Simulation summary

## bare W(110) versus amorphous Si3N4 with 4.3 NH2 and 4.3 NH per nm², initial uptake of Mo(C6H6)2 after the inhibitor acetic acid (100 Pa; a full layer wherever it stays), precursor at 10 Pa
transition-state theory on r2SCAN+rVV10 (no better than guessing on published processes) results
remark: this method missed its lab check on sticking probabilities; first steps on ideal surfaces, not a film's selectivity; one patch of a glass that a learned potential made; the slab has a lower form; this approach missed its lab check on selectivity; uptake on Si3N4 is rough; uptake on W(110) is rough
log10 of the W(110)/Si3N4 uptake rate ratio at 250 °C: -10.2
log10 of the W(110)/Si3N4 uptake rate ratio at 350 °C: -9.2